Computed values

Fe1 In2 Li3 O6 (space group No. 12) by r2SCAN+U → effective electron mass in the b direction 3.0 m₀, effective electron mass in the a direction 5.3 m₀
Li1 P1 S4 Tl2 (space group No. 70) by r2SCAN+rVV10 → effective electron mass in the a direction 0.58 m₀, effective electron mass in the b direction 0.65 m₀, c-axis electron effective mass 2.7 m₀